Crystal & Case & Method & Density of states within about 0.2 eV of the Fermi level [states/eV per atom] \\
\hline
TaS2 & sheet, two layers, parallel, S over S & LDA (VWN) & 0.756 \\